{"compound": "CaTiN2(130) slab", "space_group": "Cmc21", "method": "r2SCAN", "specific surface energy [J m⁻²]": 1.21}
{"compound": "Zn15GeTe16(411) slab", "space_group": "I-43m", "method": "r2SCAN+rVV10", "remark": "may be polar", "specific surface energy [J m⁻²]": 0.66}
{"compound": "Mo6Ni16Ge7(111) slab", "space_group": "Fm-3m", "system": "no spin", "method": "r2SCAN", "specific surface energy [J m⁻²]": 1.87}
{"compound": "Pt5Ga3", "space_group": "Cmmm", "system": "(110) surface, another cut", "method": "r2SCAN", "specific surface energy [J m⁻²]": 1.34}
{"compound": "Zn7Mo16TcO56(010) slab", "space_group": "P1", "method": "r2SCAN", "remark": "may be polar", "specific surface energy [J m⁻²]": 0.18}
{"compound": "Ca3Ni3Au2", "space_group": "R-3m", "system": "(10-14) surface, no spin", "method": "r2SCAN", "specific surface energy [J m⁻²]": 1.03}
{"compound": "TiGeTe4", "space_group": "Cmc21", "system": "(010) surface", "method": "r2SCAN+rVV10", "specific surface energy [J m⁻²]": 0.19}
{"compound": "BaSrAg4Si2S8", "space_group": "P222", "system": "(001) surface", "method": "r2SCAN+rVV10", "specific surface energy [J m⁻²]": 0.53}
{"compound": "Hf3Os2Au2(001) slab", "space_group": "I4/mmm", "method": "r2SCAN", "specific surface energy [J m⁻²]": 1.45}
{"compound": "Mg8Cd7PbSn16P32(113) slab", "space_group": "P-4", "method": "r2SCAN", "remark": "may be polar", "specific surface energy [J m⁻²]": 0.76}
{"compound": "Fe3Co2B3", "space_group": "I-42m", "system": "(114) surface", "method": "r2SCAN", "specific surface energy [J m⁻²]": 2.48}
{"compound": "MnAl2Si(10-11) slab", "space_group": "P63/mmc", "method": "r2SCAN", "specific surface energy [J m⁻²]": 1.54}
{"compound": "chalcopyrite GaAlP2(211) slab", "method": "r2SCAN", "specific surface energy [J m⁻²]": 1.17}
{"compound": "CoTe3(011) slab", "space_group": "P21/c", "system": "no spin", "method": "r2SCAN+rVV10", "specific surface energy [J m⁻²]": 0.50}
{"compound": "Zn2GeTe4", "space_group": "P-3m1", "system": "(11-23) surface", "method": "r2SCAN+rVV10", "specific surface energy [J m⁻²]": 0.26}
{"compound": "Nd2CdTe4(100) slab", "space_group": "Fd-3m", "method": "r2SCAN", "remark": "may be polar", "specific surface energy [J m⁻²]": 0.44}
{"compound": "Y5Rh4Ge10(111) slab", "space_group": "P4/mbm", "method": "r2SCAN", "specific surface energy [J m⁻²]": 1.38}
{"compound": "Ba2Ti3O8", "space_group": "Pmmn", "system": "(111) surface", "method": "r2SCAN", "specific surface energy [J m⁻²]": 1.19}
{"compound": "YHf2Re6", "space_group": "Cmcm", "system": "(201) surface", "method": "r2SCAN", "specific surface energy [J m⁻²]": 2.92}
{"compound": "MgMnO4(110) slab", "space_group": "P-1", "method": "r2SCAN", "specific surface energy [J m⁻²]": 0.35}
{"compound": "Ca9Si4O16(O2)", "space_group": "P21", "system": "(101) surface plane", "method": "r2SCAN", "specific surface energy [J m⁻²]": 1.10}
{"compound": "Pd2TaGa(311) slab", "space_group": "Fm-3m", "method": "r2SCAN", "remark": "perhaps lowered by a distortion", "specific surface energy [J m⁻²]": 1.72}
{"compound": "Ta35WN18(001) slab", "space_group": "P1", "method": "r2SCAN", "specific surface energy [J m⁻²]": 2.88}
{"compound": "Hf3TiC4(100) slab", "space_group": "Pm-3m", "method": "r2SCAN", "specific surface energy [J m⁻²]": 1.80}
{"compound": "Zr8O2N7(0001) slab", "space_group": "P3m1", "method": "r2SCAN", "specific surface energy [J m⁻²]": 0.10}
{"compound": "Sc2Ti12W4B4C17(0001) slab", "space_group": "R-3m", "method": "r2SCAN", "specific surface energy [J m⁻²]": 0.98}
{"compound": "Zr4CuAl7(101) slab", "space_group": "P2/m", "method": "r2SCAN", "specific surface energy [J m⁻²]": 1.89}
{"compound": "ScNb2Al3(151) slab", "space_group": "Cmmm", "method": "r2SCAN", "specific surface energy [J m⁻²]": 1.76}
{"compound": "Zr3O3N2(12-1) slab", "space_group": "P-1", "method": "PBEsol", "specific surface energy [J m⁻²]": 1.02}
{"compound": "YThSi2(001) slab", "space_group": "C2/c", "method": "r2SCAN", "specific surface energy [J m⁻²]": 1.12}
{"compound": "Mg6PtO8(001) slab", "space_group": "Cmcm", "method": "r2SCAN", "specific surface energy [J m⁻²]": 1.26}
{"compound": "LiCrF6(100) slab", "space_group": "Pna21", "method": "r2SCAN+U+rVV10", "specific surface energy [J m⁻²]": 0.24}